First-principles data

formula; system; method; remark; result
CH3F(ads) → CH3(ads) + F(ads) on Si-terminated PtSi(011) (axes b < a < c); -; optB88-vdW//rev-vdW-DF2; not checked against measurements; ΔE_rxn (species adsorbed separately) -3.25 eV
*SiBr3CH3 → *SiBr2CH3 + *Br on Mo3Si(110) (Si-terminated); -; rev-vdW-DF2; "not checked against measurements; an adsorbed state has a lower form, perhaps behind a barrier"; ΔE_rxn (species adsorbed separately) -1.31 eV
reaction Mo(PhEt)2* + O* → Mo(cyclo[C(CHCH3)CHCHCHCHCH])(PhEt)* + OH* on Mo(110); PhEt: ethylbenzene; r²SCAN+rVV10//rev-vdW-DF2; this method puts whole depositions too far uphill; ΔE_rxn (species adsorbed separately) -2.69 eV
H-covered Ge(110); reaction H* + H* → H2(g) (recombinative desorption) at two bonded surface atoms (Ge-H and Ge-H), 1.36 nm² cell; HSE06-D3(BJ)//r²SCAN+rVV10; not checked against measurements; "reaction energy including product desorption 1.42 eV; energy change of reaction up to the adsorbed products 1.33 eV; E_des of the gaseous product 0.09 eV"
reaction SiN(CH3)2* + H* → HN(CH3)2* + Si* on Ru/Si-terminated CsCl-type RuSi(110); -; RPBE//rev-vdW-DF2; not checked against measurements; ΔE_rxn (species adsorbed separately) 0.84 eV
reaction CH3C(C)CHC(CH3)CHO* + O* → CH3C(C)CC(CH3)CHO* + OH* on the Ru(10-11) surface; -; rev-vdW-DF2; not checked against measurements; ΔE_rxn (species adsorbed separately) 0.32 eV
SiHN(CH3)2_ad → SiN(CH3)2_ad + H_ad on RhSi(011) (MnP-type, Si-terminated, axes b < a < c); -; rev-vdW-DF2; not checked against measurements; ΔE_rxn (species adsorbed separately) 0.41 eV
amorphous silicon oxycarbide with 9% C and no H (modelled as Si42C10O64); reaction Si-C + NH3 → Si-NH2 + H-C of one molecule with one Si-C bond, at one 2.05 Å bond picked for a low transition state, with the attacked Si bonded to 2 O and 2 C, and the leaving C to 4 Si at angles of 100°, 101° and 113° to the bond; rev-vdW-DF2 on r²SCAN+rVV10 geometries; "the same calculation in r2SCAN+rVV10 missed its lab check on reaction energies; the glass is a bond-switching model"; product-state energy with the free molecule plus empty glass as the zero of energy (negative = more stable) -0.25 eV
reaction WO(Cp)* → WO* + (Cp)* on W(110); -; RPBE//rev-vdW-DF2; this method puts whole depositions too far uphill; ΔE_rxn (species adsorbed separately) 0.76 eV
CH3CH2CH2CH2* → CH3CH2CH2CH* + H* on Rh(211); -; RPBE//rev-vdW-DF2; not checked against measurements; ΔE_rxn (species adsorbed separately) -0.17 eV
the reaction CH3N* → CH3* + N* on Co/Si-terminated CoSi(100); -; rev-vdW-DF2; not checked against measurements; ΔE_rxn (species adsorbed separately) 0.36 eV
Cu(111) (clean surface); "reaction HfCl4 → HfCl3* + Cl* at a full inhibitor layer of ethanol (bound by EtOH → C2H5O* + ½ H2; 4.7 per nm²), 1.48 nm² cell"; optB88-vdW//r²SCAN+rVV10; "not checked against measurements; includes a rearrangement of the surface; the inhibitors move aside, over an unknown barrier"; reaction energy before product desorption, relative to the separated reactants -2.55 eV